Calculated properties

An In atom (bonded to 5 O; to 6 O without the defect; 2.27 Å from the defect) at an O vacancy (charge 0; the missing O was bonded to 3 In and 1 Zn; nearest metals Zn at 1.6 Å, In at 2.0 Å, In at 2.3 Å, In at 2.5 Å and Zn at 3.0 Å) in InGaZnO$_4$ with an amorphous structure was studied in LAK on r2SCAN geometries (remark: such values missed their lab check, which had only other elements; a learned potential made the glass), where its C_Q(¹¹⁵In) equals -235 MHz.